Nb₃Ni₅Sb₅ [C2] by hybrid DFT (HSE06) -> calculated width of the largest electronic gap close to E_F 0.707 eV, calculated E_gap (HOMO-LUMO) 0.707 eV
TiVAl2 [P4/mmm], (110) surface, 9.6 Å film by hybrid DFT (HSE06) (remark: doubtful: it includes the strain energy of another functional's geometry) -> surface energy per unit area 1.89 J m⁻²
WMo₄S₄Se₆ [Cm] by MACE-MPA-0+D3(BJ) (machine-learned potential) -> E_f -0.79 eV/atom
MgCdZnO₃ [P6₃mc] by RS-DDH -> calculated width of the largest electronic gap close to E_F 2.694 eV, calculated E_gap (HOMO-LUMO) 2.694 eV
Mg₉LaY₂ [C2/m], Vac_Mg× (site 1 of 3), calculated in a cell of 36 atoms by HSEsol -> DOS within ~0.4 eV of E_F 0.735 states/eV per atom
W3GeSi5 [Fmm2] by DFT (PBEsol) -> E_f -0.37 eV/atom
Cr₂₃C₆ [Fm-3m] by DFT (r2SCAN) -> DOS within ~0.4 eV of E_F 0.782 states/eV per atom
Ca₂SnS₄ [Pbam], (100) facet, 7.0 Å slab by r2SCAN+D3(BJ) -> ionization potential 5.50 eV
TaVAl [Imma] by MS-B86bl -> DOS within ~0.4 eV of E_F 0.794 states/eV per atom
MnIr₅, thin film exposing the (010) face, ~11 Å thick by DFT (r2SCAN) -> net magnetic moment μ 0.42 μB per atom
Ag₂HgSnS₂Te₂ [C2], In_Hg, 1/4 substitution by AM05 (remark: doubtful: it includes the strain energy of another functional's geometry) -> energy of substitution -0.29 eV
silver chloride [R3m], Se_Cl (site 2 of 4), 1/16 substitution by DFT (r2SCAN) (remark: doubtful: the moment doesn't fit the electron count, so bands are partly filled on this k-mesh) -> net magnetic moment of the simulation cell (spin only) 0.778 Bohr magnetons, max. atomic spin moment m_s 0.242 Bohr magnetons
Sr2Zn6Ga3, (10-10) film, about 13 Å thick (on the ordered crystal's own axes) by DFT (LDA) -> DOS within ~0.2 eV of E_F 0.418 states/eV per atom
MnAuAg [I4mm], (110) facet, 9.4 Å slab by DFT (LDA) -> net magnetic moment μ 1.37 μB per atom
Cs₂SrMgBr₆ [Fm-3m], La_Sr, La doping level: 14.3% by DFT (r2SCAN) -> net magnetic moment of the simulation cell (spin only) 1 Bohr magnetons, max. atomic spin moment m_s 0.474 Bohr magnetons
Au₃Cu₂ [I4/mmm], Fe_Cu, 1/10 substitution by DFT (r2SCAN) -> a-axis length 2.861 Å, c-axis lattice parameter 18.59 Å, avg. dopant–NN distance (12 neighbors) 2.754 Å, per-atom volume change ΔV/V_0 0.391 %
ordered Sn₀.₃Ge₀.₇ [Imm2], Vac_Sn× (site 3 of 3), calculated in a cell of 30 atoms by DFT (PBEsol) -> DOS within ~0.4 eV of E_F 0.267 states/eV per atom
Nb6Mo5Ge [Immm] by DFT (PBEsol) -> lowest zone-center optical phonon frequency (negative if imaginary) 110.0 1/cm
hafnium triselenide [P2₁/m] by hybrid DFT (HSE06) -> calculated width of the largest electronic gap close to E_F 0.922 eV, calculated E_gap (HOMO-LUMO) 0.922 eV; vs experiment: optical gap 1.02 eV (ZrSe3 type, diffuse reflectance spectroscopy)
NaScAs₂O₇ [C2] by HSE06+BSE -> exciton binding energy (lowest direct state) 1.040 eV, lowest optically allowed excitonic transition energy 4.810 eV, index of refraction n at a wavelength of 589 nm accounting for electron-hole attraction 1.875
NbMoS₂Se₂ [C2/m], 2D form, 1 layer thick by DFT (LDA) (remark: doubtful) -> E_vac − E_F 5.91 eV
SrMg2Rh [Cmcm], (001) surface, 8.0 Å film by r2SCAN+SOC -> DOS within ~0.2 eV of E_F 0.540 states/eV per atom
BaAgSeF [P4/nmm], (100) facet, 6.5 Å slab by DFT (PBEsol) -> CBM depth below vacuum 2.41 eV
potassium metatitanate [Cmcm], Hf_Ti, 1/6 substitution by DFT (r2SCAN) -> calculated width of the largest electronic gap close to E_F 4.026 eV, calculated E_gap (HOMO-LUMO) 4.026 eV
lithium hexahydridoplatinate(IV) [Fm-3m], Bi_Pt, 1/8 substitution by MACE-MPA-0+D3(BJ) (machine-learned potential) -> energy of substitution 6.26 eV
NiAu₄Zn₃ [P4/mmm], Vac_Au× (next to 6 Au, 4 Ni and 4 Zn), vs. pure elements, 32 atoms/cell by r2SCAN+SOC -> ΔE_f 0.98 eV
Y2Sc3In3N8 [Cmm2], C substituting for N (next to 1 In, 3 Sc and 2 Y), 1 in 16 by DD-r2SCANH -> calculated E_gap (HOMO-LUMO) 1.308 eV, net magnetic moment of the simulation cell (spin only) 1 Bohr magnetons, max. atomic spin moment m_s 0.589 Bohr magnetons
Ti₇Al [Fm-3m] by DFT (PBEsol) -> DOS within ~0.4 eV of E_F 1.464 states/eV per atom
YNiGa₂ [Cmcm], (001) facet, 9.9 Å slab by DFT (r2SCAN) -> calculated bandgap 0.00 eV
LiSr2RuO6 [Fm-3m], neutral Li vacancy, 40-atom cell by DFT (r2SCAN) -> average nearest-neighbor outward relaxation at the defect site 0.036 Å, max. displacement of host atoms 0.036 Å
Mg2TiO4 [P4122], Bi substituting for Ti, 1 in 4 by r2SCAN-L (remark: doubtful: the moment doesn't fit the electron count, so bands are partly filled on this k-mesh) -> net magnetic moment of the simulation cell (spin only) 0.582 Bohr magnetons, max. atomic spin moment m_s 0.122 Bohr magnetons
ordered AlP₀.₇₅As₀.₂₅ [P-4m2], Ga_Al (next to 4 P), 1/16 substitution by MACE-MPA-0 (machine-learned potential) -> energy of substitution 0.44 eV